[r2SCAN+rVV10+SOC] Ni5AsTe2, phosphorus at the arsenic position (P_As) in a sheet, substitution level 1/4: substitution energy E_sub = -0.74 eV
[DFT-r2SCAN] Cu2ZnGeTe4 [I-42m], As substituting for Cu, 1 in 8 (remark: doubtful): substitution energy E_sub = 2.38 eV
[r2SCAN+D3(BJ)] tetragonal SrCuF4 [I4/mcm], sulfur at the fluorine position (S_F), substitution level 1/16: substitution energy E_sub = 4.77 eV
[PET-MAD-S 1.6+D3(BJ) (machine-learned potential)] Ga3Al3P5Sb [Cm], Mg substituting for Al (site 1 of 3), 1 in 9: substitution energy E_sub = 0.49 eV
[DFT-HSE06] AgGaTe2 [I-42d], Au substituting for Ag, 1 in 8 (remark: doubtful: it includes the strain energy of another functional's geometry): substitution energy E_sub = 0.33 eV
[PET-OMAD-S (machine-learned potential)] Sc7P3 [P63mc], W substituting for Sc (site 1 of 3), 1 in 28: substitution energy E_sub = 0.53 eV
[DFT-PBEsol] monoclinic TiPt4Ni3Si8 [Pm], ruthenium at the platinum position (Ru_Pt) (site 2 of 4), substitution level 1/8: substitution energy E_sub = 0.30 eV
[r2SCAN+rVV10] orthorhombic Ca3Mn2O7 [Cmc21], chlorine at the oxygen position (Cl_O) (site 3 of 4), substitution level 1/28 (remark: not the ground state; doubtful: it includes the strain energy of another functional's geometry): substitution energy E_sub = 3.19 eV
[DFT-r2SCAN] orthorhombic Cd4SSe2Te [Pma2], aluminum at the cadmium position (Al_Cd) (next to 1 S, 1 Se and 2 Te), substitution level 1/16: substitution energy E_sub = 0.43 eV
[DFT (LDA)] tetragonal MgCu2GeTe4 [I-42m], palladium at the copper position (Pd_Cu), substitution level 1/8 (remark: doubtful: it includes the strain energy of another functional's geometry): substitution energy E_sub = 0.12 eV
[DFT-PBEsol] tetragonal LaIrCoSi2 [I-4m2], manganese at the cobalt position (Mn_Co), substitution level 1/5: substitution energy E_sub = 0.34 eV
[DFT-PBEsol] monoclinic Mg2ZrTiN4 [P2/m], tantalum at the zirconium position (Ta_Zr), substitution level 1/4: substitution energy E_sub = 0.48 eV